First-principles data

* IrCoLi₄O₆ (C2, no. 5): r2SCAN+U electron band mass 17.00 m_e
* CrRbP₂Se₄S₃ (C2, no. 5): r2SCAN+rVV10 electron band mass 3.30 m_e
* Pd₂CoO₆ (P-31m, no. 162): r2SCAN+U+rVV10 electron band mass 1.70 m_e
* Ag₂SbO₄ (P4₁22, no. 91): r2SCAN electron band mass 10.00 m_e
* K6ICl5 (C2/m): r2SCAN+rVV10 electron band mass 0.43 m_e
* IrPuMg₂O₈ (Cmmm, no. 65): r2SCAN electron band mass 2.70 m_e
* ordered K₁.₅Na₀.₅ZrO₃ (C2/m, no. 12): r2SCAN electron band mass 1.20 m_e
* Ag₅CeBa₂S₆ (C2/m, no. 12): r2SCAN electron band mass 1.10 m_e
* C₁₂H₆Br₄O₄S (C2/c, no. 15): r2SCAN+rVV10 electron band mass 3.50 m_e
* TiTl₃Sb₃S₈ (R-3m, no. 166): r2SCAN+rVV10 electron band mass 0.20 m_e
* LiSrTeI (R-3m): r2SCAN+rVV10 electron band mass 0.54 m_e
* NpPtNaO₆ (P-31c, no. 163): r2SCAN electron band mass 47.00 m_e
* ZnCuYP₂ (P3m1, no. 156): r2SCAN electron band mass 0.38 m_e
* Na₂CsAs (Pmmn, no. 59): r2SCAN+rVV10 electron band mass 0.16 m_e
* ScFeSr₂AsO₃ (P4/nmm, no. 129): r2SCAN electron band mass 1.50 m_e
* CuSr₂Cl₆ (P2₁/c, no. 14): r2SCAN+rVV10 electron band mass 18.00 m_e
* NbAg₂LiSe₄ (P-42m, no. 111): r2SCAN+rVV10 electron band mass 1.30 m_e
* C₁₁H₁₆ClN₅O₂ (Cc, no. 9): r2SCAN+rVV10 electron band mass 15.00 m_e
* CuBiOS (C222₁, no. 20): r2SCAN electron band mass 0.34 m_e
* Li4CeSm3S8 (R-3m): r2SCAN electron band mass 0.56 m_e
* Pu₂BaF₈ (P-1, no. 2): r2SCAN electron band mass 41.00 m_e
* AuYSrS₃ (P2₁/m, no. 11): r2SCAN electron band mass 0.40 m_e
* C₁₈H₂₄K₂O₈S₂ (P-1, no. 2): r2SCAN+rVV10 electron band mass 4.60 m_e
* Ba2MnZrO6 (Fm-3m): r2SCAN+U electron band mass 1.50 m_e
* KH3As4O12 (P1): r2SCAN electron band mass 0.57 m_e
* Na₂KBS₃ (Pmmn, no. 59): r2SCAN+rVV10 electron band mass 1.50 m_e
* Ca2WO5 (C2): r2SCAN electron band mass 3.40 m_e
* InScMnSe₃ (P2₁/m, no. 11): r2SCAN+rVV10 electron band mass 0.95 m_e
* ThOs4As12 (Im-3): r2SCAN electron band mass 1.00 m_e
* NiSrTeO₆ (P312, no. 149): r2SCAN+U electron band mass 3.00 m_e
* WZnN₂ (P6₃mc, no. 186): HSE06 with spin–orbit coupling electron band mass 0.40 m_e
* Cs₂H₂P₂O₇ (C2/c, no. 15): r2SCAN electron band mass 0.48 m_e